Computed values

Crystal	Symmetry	Case	Theory	Remark	Result
alpha-Al2O3	-	complex formed by La incorporated on the Al sublattice and Mg incorporated on the Al sublattice (LaAl–MgAl), ground-state structure at each charge state q	HSE06 hybrid DFT	not checked against measurements	relaxation volume (charge 0) 21.3 Å³
gallium nitride GaN	-	complex formed by Mg incorporated on the Ga sublattice and Mg incorporated on the Ga sublattice (MgGa–MgGa), ground-state structure at each charge state q	r2SCAN meta-GGA	the pair may not be bound; not checked against measurements	relaxation volume (charge -2, Fermi level at the valence band top) 6.4 Å³; relaxation volume (charge -2, Fermi level at the conduction band bottom) -5.1 Å³; slope of the formation energy with tensile biaxial strain in the (001) plane (charge -2, Fermi level at the valence band top) -90 meV/%; slope of the formation energy with tensile strain under uniaxial stress along [100] (charge -2, Fermi level at the valence band top, minimum over orientations) -31 meV/%; slope of the formation energy with tensile strain under uniaxial stress along [100] (charge -2, Fermi level at the valence band top, maximum over orientations) -29 meV/%
gallium arsenide GaAs	-	Ni incorporated on the Ga sublattice (NiGa), ground-state structure at each charge state q	r2SCAN meta-GGA	-	relaxation volume (charge 0) -7.0 Å³; slope of the formation energy with tensile biaxial strain in the (001) plane (charge 0) 36 meV/%; slope of the formation energy with tensile strain under uniaxial stress along [110] (charge 0, minimum over orientations) 18 meV/%; slope of the formation energy with tensile strain under uniaxial stress along [110] (charge 0, maximum over orientations) 18 meV/%
4H-SiC	-	complex formed by P incorporated on the Si sublattice and S incorporated on the C sublattice (PSi–SC), ground-state structure at each charge state q	DD-r2SCAN	the pair may not be bound; not checked against measurements	relaxation volume (charge +2, Fermi level at the valence band top) 8.8 Å³; relaxation volume (charge +2, Fermi level at the conduction band bottom) 9.8 Å³; slope of the formation energy with tensile biaxial strain in the (001) plane (charge +2, Fermi level at the valence band top) -326 meV/%; slope of the formation energy with tensile strain under uniaxial stress along [100] (charge +2, Fermi level at the valence band top, minimum over orientations) -146 meV/%; slope of the formation energy with tensile strain under uniaxial stress along [100] (charge +2, Fermi level at the valence band top, maximum over orientations) -98 meV/%
magnesium oxide MgO	-	complex formed by Sc incorporated on the Mg sublattice and a missing O atom (ScMg–VO), ground-state structure at each charge state q	DD-r2SCAN	not checked against measurements	relaxation volume (charge +1, Fermi level at the valence band top) 6.3 Å³; relaxation volume (charge +1, Fermi level at the conduction band bottom) 16.6 Å³; slope of the formation energy with tensile biaxial strain in the (001) plane (charge +1, Fermi level at the valence band top, minimum over orientations) -102 meV/%; slope of the formation energy with tensile biaxial strain in the (001) plane (charge +1, Fermi level at the valence band top, maximum over orientations) -94 meV/%; slope of the formation energy with tensile strain under uniaxial stress along [110] (charge +1, Fermi level at the valence band top, minimum over orientations) -48 meV/%; slope of the formation energy with tensile strain under uniaxial stress along [110] (charge +1, Fermi level at the valence band top, maximum over orientations) -44 meV/%
monoclinic ZrO2	P21/c	Mg on Zr's site next to Sc on Zr's site, in its lowest form at each charge	DD-r2SCAN	the pair may not be bound; not checked against measurements	relaxation volume (charge -3, Fermi level at the valence band top) 4.0 Å³; relaxation volume (charge -3, Fermi level at the conduction band bottom) 3.1 Å³; slope of the formation energy with tensile biaxial strain in the (001) plane (charge -3, Fermi level at the valence band top) -91 meV/%; slope of the formation energy with tensile strain under uniaxial stress along [100] (charge -3, Fermi level at the valence band top) -134 meV/%
Si	-	complex formed by a substitutional Au impurity and a substitutional B impurity (AuSi–BSi), ground-state structure at each charge state q	HSE06 hybrid DFT	the spin is unsure	relaxation volume (charge 0) -15.7 Å³; slope of the formation energy with tensile biaxial strain in the (001) plane (charge 0, minimum over orientations) 41 meV/%; slope of the formation energy with tensile biaxial strain in the (001) plane (charge 0, maximum over orientations) 281 meV/%; slope of the formation energy with tensile strain under uniaxial stress along [110] (charge 0, minimum over orientations) -10 meV/%; slope of the formation energy with tensile strain under uniaxial stress along [110] (charge 0, maximum over orientations) 141 meV/%